{"formula": "VFe4 (011)", "sg": "Fmmm", "xc": "r²SCAN", "E_vac − EF [eV]": 4.35}
{"formula": "Pr2SiN3 (010)", "sg": "Cmce", "xc": "r²SCAN", "E_vac − EF [eV]": 3.19}
{"formula": "Fe2Pt (112)", "sg": "I41/amd", "xc": "r²SCAN", "E_vac − EF [eV]": 4.37}
{"formula": "Cu5Si2", "sg": "Cmcm", "case": "(151) surface", "xc": "r²SCAN", "E_vac − EF [eV]": 4.71}
{"formula": "Hf3OsCu2 (103)", "sg": "P4/mmm", "xc": "r²SCAN", "E_vac − EF [eV]": 4.01}
{"formula": "Cu2PdTe6 (0001)", "sg": "P-31m", "xc": "r²SCAN+rVV10", "E_vac − EF [eV]": 5.04}
{"formula": "Sc5HfC4 (401)", "sg": "C2/m", "xc": "r²SCAN+rVV10", "E_vac − EF [eV]": 3.37}
{"formula": "TiCoSi (210)", "sg": "Pnma", "xc": "r²SCAN", "E_vac − EF [eV]": 4.62}
{"formula": "MnPtBe2 (110)", "sg": "Fm-3m", "xc": "r²SCAN", "E_vac − EF [eV]": 4.97}
{"formula": "LaPt2Ge2 (001)", "sg": "P21/c", "xc": "r²SCAN", "E_vac − EF [eV]": 4.12}
{"formula": "LaNiAl6 (101)", "sg": "P4/mmm", "case": "no spin", "xc": "r²SCAN", "E_vac − EF [eV]": 3.56}
{"formula": "L12 ZrIr3 (110)", "sg": "Pm-3m", "xc": "r²SCAN", "E_vac − EF [eV]": 4.39}